Computed values

LaMg$_{4}$Pd (space group Pmma, orthorhombic), (100) surface, terminated by a half-occupied layer of Mg over Mg and LaMgPd | r2SCAN | work function 3.4 eV
RbCdZrF$_{7}$ (space group Cmcm, orthorhombic), (110) surface, terminated by a half-occupied layer of Rb over F | r2SCAN | surface energy 0.4 J/m2
Sr$_{2}$Sn (space group Pnma, orthorhombic), $\mathrm{N_{Sn}}$ defect | r2SCAN with HSE06 band edges | number of unpaired electrons (q = +1) 0.00 | number of unpaired electrons (q = 0) 1
Cu₂MgSiTe₄ (space group I-42m, no. 121), (001) slab, terminated by a half layer of Cu, with 2 Te beneath, from the bulk band edges | HSE06 | electron affinity χ 3.5 eV
Ca$_{3}$Au$_{2}$Bi$_{2}$ (space group Cmmm, orthorhombic), (100) surface, terminated by Ca$_{3}$Au$_{2}$Bi$_{2}$ over Ca$_{3}$Au$_{2}$Bi$_{2}$ | r2SCAN+rVV10 | vertical relaxation of surface gold (negative towards the centre of the slab) 0.12 Å | vertical relaxation of surface bismuth (negative towards the centre of the slab) 0.19 Å
filled beta-Mn-type Mo$_{3}$Pd$_{2}$N, (111) surface, terminated by Mo$_{3}$N over Pd | r2SCAN | work function 4.2 eV
In$_{3}$PO$_{4}$ (space group P6$_{3}$, hexagonal), $\mathrm{S_{O}}$ defect, 2b site (1/3, 2/3, 0.19), under the growth conditions most favorable for the defect | r2SCAN with HSE06 band edges (remark: further charges may be stable) | E$_{form}$ (E$_{F}$ at midgap) 1.16 eV
Si, $\mathrm{Al_{Si}}$-$\mathrm{As_{Si}}$ associate | HSE06 | binding energy E$_{b}$ (positive if bound) for Fermi energy at the valence band edge 0.82 eV | binding energy E$_{b}$ (positive if bound) for Fermi energy at mid-gap 0.82 eV | binding energy E$_{b}$ (positive if bound) for Fermi energy at the conduction band edge 0.82 eV | binding energy E$_{b}$ (positive if bound) for neutral defects 1.97 eV
ZnO, $\mathrm{F_{O}}$-$\mathrm{Li_{Zn}}$ associate | r2SCAN | lowest energy found at a separation of 3.23 Å relative to the nearest-neighbor pair (charge state 0) 0.41 eV | lowest energy found at a separation of 3.79 Å relative to the nearest-neighbor pair (charge state 0) 0.45 eV | lowest energy found at a separation of 4.57 Å relative to the nearest-neighbor pair (charge state 0) 0.47 eV
WNiP$_{2}$ (space group P6$_{3}$/mmc, hexagonal), $\mathrm{V_{Ni}}$ (q = 0) defect, nickel-rich environment | r2SCAN | formation energy before geometry optimization 1.17 eV | change in net magnetisation 0.0 μ_B
beta-Ni(OH)$_{2}$, (01$\bar{1}$3) surface, terminated by H (out of NiH$_{2}$) over O, NiH (out of NiH$_{2}$) and O | r2SCAN+U+rVV10 | surface energy 0.6 J/m2
cubic BAs (space group F-43m), C on As's site next to C on As's site | r2SCAN | trap level E$_{t}$ − E$_{v}$ (−2/0) 0.19 eV
TiV$_{2}$O$_{7}$ (space group Pa$\bar{3}$, cubic), (100) surface, terminated by O over V, from the bulk band edges | r2SCAN | IP 9.1 eV
SrIn2S4 (space group Fddd), Li on Sr's site, site 8b at 0.12 0.12 0.62 | r2SCAN+rVV10 with HSE06 band edges (remark: further charges may be stable) | trap level E$_{t}$ − E$_{v}$ (−1/0) 0.69 eV | trap depth E$_{c}$ − E$_{t}$ (−1/0) 2.53 eV
LaPdAs (space group P6$_{3}$/mmc, hexagonal), (0001) surface, terminated by a half-occupied layer of La over PdAs | r2SCAN | mean in-plane tensile surface stress 0.3 N/m
Y$_{2}$S$_{3}$ (space group Pnma, orthorhombic), $\mathrm{Fe_{Y}}$ defect, direct coordinates 0.01 0.25 0.19, Wyckoff symbol 4c | r2SCAN with HSE06 band edges | 0–0 transition energy for electron capture starting from charge state +2 0.85 eV | relaxation energy for electron capture in charge state +2 0.51 eV | mean phonon energy of the q → q − 1 electron-capture transition with q = +2 28 meV | classical activation energy for non-radiative electron capture by a centre of charge +2 0.06 eV